crystal; case; method; remark; shift of the vacuum level by the adsorbate (relative to the adsorbate-free surface) [eV]
hydroxylated α-cristobalite SiO₂(101) (single silanols, 4.9 OH/nm²); adsorbed product of the step O-HfBr3* + H2O → O-HfBr2(OH)* + HBr (earlier: HfBr4 binds at O-H and loses Br as HBr), adsorbed at a surface density of 0.61 × 10¹⁴ per cm²; r²SCAN on r²SCAN+rVV10 geometries; the product may have lower forms; 0.54
hydroxylated α-Al2O3(0001), with 15.3 bridging OH per nm²; intact adsorbed HCOOH, coverage 0.73 per nm²; r²SCAN on r²SCAN+rVV10 geometries; -; 0.22